Computed values

crystal & symmetry & case & theory & result \\
\hline
WMo$_{2}$HfN$_{2}$ & P4mm & - & GGA-PBEsol & near-Fermi-level density of states (DOS, window half-width ≈ 0.2 eV) 0.379 states/eV per atom; polarization-averaged intraband plasma energy 4.349 eV; unscreened plasma energy in the basal plane 4.993 eV; intraband plasma energy for polarisation parallel to the c axis 2.622 eV; ρ × λ (directional average) 13.40 10⁻¹⁶ Ω m²; product of resistivity and electron mean free path in the ab plane 10.60 10⁻¹⁶ Ω m² \\
Hf2CN & R-3m & +1% biaxial strain in the (11-20) plane & GGA-PBEsol & near-Fermi-level density of states (DOS, window half-width ≈ 0.2 eV) 0.225 states/eV per atom; Fermi velocity averaged over the Fermi surface 8.988 10⁵ m/s; strain energy 4.133 meV atom⁻¹; average in-plane stress (σ$_{xx}$ + σ$_{yy}$)/2 (tensile > 0) 5.693 GPa \\
ordered Hf$_{0.25}$Ti$_{0.75}$N & P4/mmm & - & LDA & near-Fermi-level density of states (DOS, window half-width ≈ 0.2 eV) 0.401 states/eV per atom \\
Cr3Si & Pm-3n & at 4 GPa & optB88-vdW & near-Fermi-level density of states (DOS, window half-width ≈ 0.2 eV) 0.700 states/eV per atom \\